Computed values

At the r²SCAN level, O on As's site with added H near the interface of Al2O3 on As-terminated In0.5Ga0.5As(001) (4.4 Å into the In0.5Ga0.5As from interface 1, the upper As-terminated (001) face of In0.5Ga0.5As against Al2O3) (remark: one site in one model; a metastable level in HSE06; its depth differs with its charge; the same calculation in HSE06 missed its lab check) shows a defect transition level (+2/+1) above E$_V$ of In$_{0.5}$Ga$_{0.5}$As of 0.03 eV.